Computed values

WC [P-6m2], O migration by the interstitial mechanism
functional: RPBE on rescaled r2SCAN geometries
remark: not checked against measurements; a lower path may have been missed
3D migration energy barrier Em without zero-point correction: 2.76 eV
activation energy for three-dimensional migration including r2SCAN zero-point energy: 2.71 eV

Al3Sc [Pm-3m], I migration by the interstitial mechanism, at rest I takes a site of Al and pushes that atom out
functional: PBEsol on rescaled r2SCAN geometries
remark: not checked against measurements; the small cell strains the interstitial, raising its energy; the small cell strains the saddle, raising its energy
3D migration energy barrier Em without zero-point correction: 1.23 eV
activation energy for three-dimensional migration including r2SCAN zero-point energy: 1.22 eV

nickel monosilicide [Pnma], interstitial Cl diffusion, at the energy minimum Cl displaces one Si atom and sits on its lattice site
functional: r2SCAN+rVV10 on rescaled r2SCAN geometries
remark: not checked against measurements; the small cell strains the interstitial, raising its energy; the small cell strains the saddle, raising its energy; an unconverged hop may be higher; a lower path may have been missed; reaching this path from the most stable site may cost more
3D migration energy barrier Em without zero-point correction: 1.67 eV
activation energy for three-dimensional migration including r2SCAN zero-point energy: 1.67 eV

metallic rhodium [Fm-3m], interstitial P diffusion
functional: PBEsol on rescaled r2SCAN geometries
remark: not checked against measurements; the small cell strains the saddle, raising its energy
3D migration energy barrier Em without zero-point correction: 2.22 eV
activation energy for three-dimensional migration including r2SCAN zero-point energy: 2.20 eV

iridium [Fm-3m], interstitial Cl diffusion
functional: r2SCAN+rVV10 on rescaled r2SCAN geometries
remark: not checked against measurements; the small cell strains the interstitial, raising its energy; the small cell strains the saddle, raising its energy
3D migration energy barrier Em without zero-point correction: 2.11 eV
activation energy for three-dimensional migration including r2SCAN zero-point energy: 2.08 eV

TiAl3 [I4/mmm], F migration by the interstitial mechanism
functional: r2SCAN
remark: not checked against measurements
3D migration energy barrier Em without zero-point correction: 0.69 eV
activation barrier for 3D migration including zero-point vibrational energy: 0.68 eV

Ta [Im-3m], H migration by the interstitial mechanism
functional: PBEsol on rescaled r2SCAN geometries
remark: the same calculation in r2SCAN missed its lab check on activation energies
3D migration energy barrier Em without zero-point correction: 0.18 eV
activation energy for three-dimensional migration including r2SCAN zero-point energy: 0.14 eV

RuO2 [P42/mnm], H migration by the interstitial mechanism
functional: PBEsol on rescaled r2SCAN geometries
remark: not checked against measurements; run without spin, though r2SCAN would give the crystal moments
3D migration energy barrier Em without zero-point correction: 1.27 eV
activation energy for three-dimensional migration including r2SCAN zero-point energy: 1.21 eV

molybdenum [Im-3m], interstitial Ar diffusion
functional: RPBE on rescaled r2SCAN geometries
remark: not checked against measurements
3D migration energy barrier Em without zero-point correction: 0.18 eV
activation energy for three-dimensional migration including r2SCAN zero-point energy: 0.16 eV

ruthenium monoaluminide [Pm-3m], interstitial P diffusion
functional: r2SCAN
remark: not checked against measurements
3D migration energy barrier Em without zero-point correction: 0.36 eV
activation barrier for 3D migration including zero-point vibrational energy: 0.32 eV

nickel [Fm-3m], interstitial He diffusion, spin-polarized, FM order
functional: r2SCAN on rescaled RPBE geometries
remark: not checked against measurements; this functional tends to overestimate metals' moments
3D migration energy barrier Em without zero-point correction: 0.19 eV
energy barrier to diffusion in 3D with zero-point vibrational energy from RPBE: 0.17 eV

aluminium [Fm-3m], interstitial F diffusion
functional: RPBE on rescaled r2SCAN geometries
remark: not checked against measurements
3D migration energy barrier Em without zero-point correction: 0.47 eV
activation energy for three-dimensional migration including r2SCAN zero-point energy: 0.47 eV

TiSi2 [Cmcm], O migration by the interstitial mechanism
functional: PBEsol on rescaled r2SCAN geometries
remark: not checked against measurements; reaching this path from the most stable site may cost more
3D migration energy barrier Em without zero-point correction: 1.03 eV
activation energy for three-dimensional migration including r2SCAN zero-point energy: 1.02 eV

tantalum mononitride [P-62m], interstitial F diffusion, path involves N kick-out, forming F_N
functional: r2SCAN+rVV10 on rescaled r2SCAN geometries
remark: not checked against measurements; a lower path may have been missed
3D migration energy barrier Em without zero-point correction: 4.63 eV
activation energy for three-dimensional migration including r2SCAN zero-point energy: 4.59 eV

rhodium monosilicide [Pnma], interstitial H diffusion
functional: PBEsol on rescaled r2SCAN geometries
remark: not checked against measurements
3D migration energy barrier Em without zero-point correction: 0.56 eV
activation energy for three-dimensional migration including r2SCAN zero-point energy: 0.59 eV

dititanium nitride [P42/mnm], interstitial H diffusion
functional: PBEsol on rescaled r2SCAN geometries
remark: not checked against measurements
3D migration energy barrier Em without zero-point correction: 0.97 eV
activation energy for three-dimensional migration including r2SCAN zero-point energy: 0.99 eV

Ru2Al3 [I4/mmm], F migration by the interstitial mechanism
functional: RPBE on rescaled r2SCAN geometries
remark: not checked against measurements; the barrier differs much at the rougher settings that chose the path
3D migration energy barrier Em without zero-point correction: 2.06 eV
activation energy for three-dimensional migration including r2SCAN zero-point energy: 2.07 eV

W [Im-3m], N migration by the interstitial mechanism
functional: RPBE on rescaled r2SCAN geometries
remark: the same calculation in r2SCAN missed its lab check on diffusivities
3D migration energy barrier Em without zero-point correction: 0.72 eV
activation energy for three-dimensional migration including r2SCAN zero-point energy: 0.70 eV

trinickel silicide [Pm-3m], interstitial F diffusion
functional: RPBE on rescaled r2SCAN geometries
remark: not checked against measurements
3D migration energy barrier Em without zero-point correction: 0.78 eV
activation energy for three-dimensional migration including r2SCAN zero-point energy: 0.75 eV

tantalum monocarbide [Fm-3m], interstitial Cl diffusion, at the energy minimum Cl displaces one C atom and sits on its lattice site
functional: RPBE on rescaled r2SCAN geometries
remark: not checked against measurements; the small cell strains the interstitial, raising its energy; the small cell strains the saddle, raising its energy; a lower path may have been missed
3D migration energy barrier Em without zero-point correction: 3.30 eV
activation energy for three-dimensional migration including r2SCAN zero-point energy: 3.30 eV

CuAl2 [I4/mcm], Cl migration by the interstitial mechanism
functional: PBEsol on rescaled r2SCAN geometries
remark: not checked against measurements
3D migration energy barrier Em without zero-point correction: 1.62 eV
activation energy for three-dimensional migration including r2SCAN zero-point energy: 1.61 eV

titanium monoaluminide [P4/mmm], interstitial O diffusion
functional: r2SCAN
remark: not checked against measurements; run without spin, though r2SCAN would give the crystal moments; a lower path may have been missed; reaching this path from the most stable site may cost more
3D migration energy barrier Em without zero-point correction: 1.35 eV
activation barrier for 3D migration including zero-point vibrational energy: 1.33 eV

zirconium [P63/mmc], interstitial H diffusion
functional: r2SCAN
remark: this method missed its lab check on activation energies
3D migration energy barrier Em without zero-point correction: 0.47 eV
activation barrier for 3D migration including zero-point vibrational energy: 0.45 eV

copper [Fm-3m], interstitial N diffusion
functional: r2SCAN
remark: this method missed its lab check on diffusivities
3D migration energy barrier Em without zero-point correction: 1.07 eV
activation barrier for 3D migration including zero-point vibrational energy: 1.05 eV